Ti2Ta2C3 (C2/m), face: (3 1 -1), rich: C; r2SCAN meta-GGA; surface energy of the lowest termination of (31−1) at the C-rich limit 2.16 J/m²; work function of the lowest termination of (31−1) at the C-rich limit 3.89 eV